Compound & Space group & System & Theory & Remark & Highest-frequency Γ mode without LO–TO splitting [cm-1] \\
\hline
Sr$_2$Cu$_2$CoO$_2$S$_2$ & I4/mmm, #139 & - & DFT-PBEsol & without LO-TO splitting & 587 \\
TiNH & F$\bar{4}$3m, #216 & - & HSE12 & without LO-TO splitting & 1173 \\
AgCu5 & P4/mmm & +1.5% uniaxial strain along [110] & PET-OMAD-S (machine-learned potential) & without LO-TO splitting & 245 \\
Mg2CdZnTe4 & R3m & - & hybrid DFT (HSE06) & without LO-TO splitting & 282 \\
SnSi$_5$ & Imm2, #44 & - & DFT-PBEsol & without LO-TO splitting & 496 \\
ordered Al$_{0.5}$Sc$_{0.5}$N & C2/m, #12 & - & DFT-PBEsol & without LO-TO splitting & 760 \\
AuBiO$_4$ & I$\bar{4}$, #82 & - & DFT-PBEsol & without LO-TO splitting & 580 \\
MgSn$_4$Se$_5$ & R$\bar{3}$m, #166 & under biaxial strain of +1% in the (0001) plane, other dimensions fixed & DFT (r2SCAN) & without LO-TO splitting & 226 \\